Computed values

DFT-HSE06 predicts that Ni2PdCo2 (space group I4/mmm, No. 139) has a calculated band gap Eg of 0.00 eV.